{"compound": "a-Si3N4 surface bearing 4.3 NH2 groups and 4.3 NH groups per nm²", "system": "reaction [C5H7O2]* + Hf(NEtMe)4 → NEtMe* + [C5H7O2]Hf(NEtMe)3 (Hf(NEtMe)4 = tetrakis(ethylmethylamido)hafnium) at a full inhibitor layer of acetylacetone (enol) (bound by Hacac + NH2* → C5H7O2* + NH3; 3.4 per nm²), less one molecule per cell,, at a gas pressure of 10 Pa, in a 1.16 nm² simulation cell", "method": "transition-state theory on optB88-vdW//r2SCAN+rVV10", "remark": "not checked against measurements; crowded by its periodic images; from a constrained structure, not a true saddle; its edge-sharing tetrahedra may be unusually reactive; one patch of a glass that a learned potential made; the slab has a lower form; with estimated vibrations", "log10 of the rate constant of the reaction from the adsorbed state in s⁻¹ (250 °C)": -25.6}
{"compound": "methylated amorphous SiO2 (a model of SiOCH), with 2.8 Si-CH3 and 1.4 OH per nm²", "system": "reaction Ru(dmbd)(CO)3 → Ru(dmbd)(CO)2* + CO (Ru(dmbd)(CO)3 = tricarbonyl(2,3-dimethylbutadiene)ruthenium) at a full inhibitor layer of bis(dimethylamino)dimethylsilane (bound by SiMe2(NMe2)2 + H* → SiC4H12N* + C2H7N; 0.7 per nm²), 1.45 nm² cell, gas at 10 Pa", "method": "transition-state theory on rev-vdW-DF2//r2SCAN+rVV10", "remark": "not checked against measurements; from a constrained structure, not a true saddle; one patch of a glass that a learned potential made; the constraint may raise the top; the slab may have a lower form; the true top may be higher; with estimated vibrations", "log10 of the rate constant of the reaction from the adsorbed state in s⁻¹ (250 °C)": -15.2}
{"compound": "amorphous HfO2 with 6.7 OH/nm²", "system": "reaction [C6H6N]* + Ru(tmm)(CO)3 → [C6H6N]Ru(tmm)(CO)2* + CO (Ru(tmm)(CO)3 = tricarbonyl(trimethylenemethane)ruthenium) at a full inhibitor layer of aniline (bound by aniline + OH* → C6H6N* + H2O; 4.2 per nm²), less one molecule per cell,, at a gas pressure of 10 Pa, in a 1.19 nm² simulation cell", "method": "transition-state theory on HSE06-D3(BJ)//r2SCAN+rVV10", "remark": "not checked against measurements; from a constrained structure, not a true saddle; one patch of a glass that a learned potential made; with estimated vibrations", "log10 of the rate constant of the reaction from the adsorbed state in s⁻¹ (250 °C)": -10.6}
{"compound": "Ru (0001), bare", "system": "reaction [C5H14NSi]* + Hf(OtBu)4 → OtBu* + [C5H14NSi]Hf(OtBu)3* (Hf(OtBu)4 = tetrakis(tert-butoxo)hafnium) at a full inhibitor layer of (dimethylamino)trimethylsilane (bound by SiMe3(NMe2) → SiC5H14N* + ½ H2; 1.9 per nm²), less one molecule per cell,, at a gas pressure of 10 Pa, in a 1.57 nm² simulation cell", "method": "transition-state theory on rev-vdW-DF2//r2SCAN+rVV10", "remark": "not checked against measurements; from a constrained structure, not a true saddle; with estimated vibrations", "log10 of the rate constant of the reaction from the adsorbed state in s⁻¹ (250 °C)": -14.7}
{"compound": "amorphous Al2O3 with 7.2 OH/nm²", "system": "reaction Mo(C6H6)2 → Mo(C6H6)* + C6H6 at a full inhibitor layer of acetylacetone (enol) (bound by Hacac + OH* → C5H7O2* + H2O; 3.6 per nm²), at a gas pressure of 10 Pa, in a 1.11 nm² simulation cell", "method": "transition-state theory on rev-vdW-DF2//r2SCAN+rVV10", "remark": "not checked against measurements; a higher saddle may lie on the way; from a constrained structure, not a true saddle; one patch of a glass that a learned potential made; the slab has a lower form; with estimated vibrations", "log10 of the rate constant of the reaction from the adsorbed state in s⁻¹ (250 °C)": -31.7}